monoclinic As1 In2 N8 P1 Zn4 (Pm, #6) by r²SCANh (remark: doubtful: it includes the strain energy of another functional's geometry) → energy of mixing from Zn2InPN4 and Zn2InAsN4 in the Pmn21 structure 4.625 meV/atom